Calculated properties

Ir2S3 in Pbcn was studied in r2SCAN+rVV10, where its density ρ equals 10.19 g cm⁻³, its E_hull (compound itself excluded from the hull) equals -25 meV per atom and its atomisation energy per atom equals 5.40 eV per atom. When it is measured, the density is 10.2 g/cm³ (orthorhombic, 298 K) and the cohesive energy is 5.06 eV per atom.
SrAg4Sb2 in R-3m was studied in DFT (r2SCAN), where its net magnetic moment μ equals 0.0 Bohr magnetons per atom.
Within DFT (r2SCAN), Ti2MoSi2 in P4/mbm is found to have a net magnetic moment μ of 0.0 Bohr magnetons per atom.
Within DFT (r2SCAN), U7As2N10 in P-3m1 is found to have a net magnetic moment μ of 0.3 Bohr magnetons per atom.
CsCuCl2 in Cmcm was studied in DFT (r2SCAN), where its density ρ equals 4.10 g cm⁻³, its E_hull (compound itself excluded from the hull) equals 36 meV per atom and its atomisation energy per atom equals 3.22 eV per atom.
Within r2SCAN+U, CaCoTc2O6 in Pc is found to have a net magnetic moment μ of 0.3 Bohr magnetons per atom.
BPH3F5 in R3 was studied in hybrid DFT (HSE06), where its calculated minimum direct band gap equals 8.79 eV.
Ag3BiI6 in C2/m was studied in hybrid DFT (HSE06), where its calculated minimum direct band gap equals 2.20 eV.